DFT results

GW (G0W0 from PBE) gives TiSiC$_{2}$ (P$\bar{4}$m2, no. 115) (-3% (110) biaxial strain) a calculated minimum direct band gap of 0.724 eV.
DFT-PBEsol predicts that zinc-blende SnC has a Voigt–Reuss–Hill shear modulus of 87.99 GPa, an E$_{Hill}$ of 216.8 GPa, an elastic modulus C$_{11}$ of 210.0 GPa, an elastic modulus C$_{12}$ of 97.04 GPa, an elastic modulus C$_{44}$ of 118.5 GPa and a highest Γ-point phonon frequency of the simulation cell of 629.9 cm-1.
PET-OMat-S (machine-learned potential) gives antifluorite Li$_{2}$Te (Fm$\bar{3}$m, no. 225) a lattice thermal conductivity at 300 K, averaged over x, y and z of 6.948 W/m-K and a Tr(κ$_{L}$)/3 at 300 K with zero isotopic mass variance of 7.429 W/m-K.
DFT-PBEsol gives 4H-Ag (P63/mmc) (at 2.5 GPa) a mean density of states in a window of roughly ±0.2 eV centred on E$_{F}$ of 0.271 states/eV per atom, a ⟨v$_{F}$⟩ of 13.56 10⁵ m/s, an unscreened plasma energy averaged over polarisation directions of 9.005 eV, an unscreened plasma energy in the basal plane of 8.971 eV, a Drude plasma frequency for light polarized along c of 9.073 eV and a mean ρ$_{0}$ × λ over crystal directions of 8.456 10⁻¹⁶ Ω m². Experimentally, Ag (Fm-3m) at ambient pressure has a plasma energy of 9.01 eV and a plasma energy of 9.2 eV (optical constants).
MACE-MPA-0 (machine-learned potential) predicts that Pt$_{2}$CuAg (P4/mmm, no. 123) has a volume per atom of 15.3 Å^3/atom.
HSE06@PBE gives Na3LiF4 (Pm-3m) a calculated band-gap energy of 8.88 eV.
revPBE predicts that hexagonal TaB$_{2}$ has a mean density of states in a window of roughly ±0.2 eV centred on E$_{F}$ of 0.346 states/eV per atom, a ⟨v$_{F}$⟩ of 8.639 10⁵ m/s, an unscreened plasma energy averaged over polarisation directions of 9.148 eV, an unscreened plasma energy in the basal plane of 9.021 eV, a Drude plasma frequency for light polarized along c of 9.395 eV and a mean ρ$_{0}$ × λ over crystal directions of 5.763 10⁻¹⁶ Ω m².
AM05 gives zinc-blende ZnSe (F$\bar{4}$3m, no. 216) (-1% (001) biaxial strain) a calculated minimum direct band gap of 1.396 eV. Experimentally, unstrained ZnSe (F-43m) has a band gap of 2.8 eV (0 K).
DFT-PBEsol gives InGa$_{3}$Sb$_{4}$ (P$\bar{4}$3m, no. 215) a B$_{0}$ of 49 GPa.
DFT-PBEsol gives cuprite Cu$_{2}$O (-1.5% biaxial (001) strain at constant perpendicular cell length) an avg. NN distance r$_{NN}$ of 1.814 angstrom, a shortest bond length from O to its first coordination sphere of 1.814 angstrom and a largest O–ligand distance in the first coordination shell of 1.814 angstrom.
PET-OMAD-S (machine-learned potential) predicts that Ir$_{3}$Ni (P$\bar{6}$m2, no. 187) has a volume per atom of 13.3 Å^3/atom.
DFT-PBEsol gives cooperite (PtS) (under uniaxial strain of -0.5% in the [001] direction) a transverse sound velocity v$_{t}$ of the polycrystalline aggregate of 1.798 km/s and an elastic Debye temperature θ$_{D}$ of 230.0 K.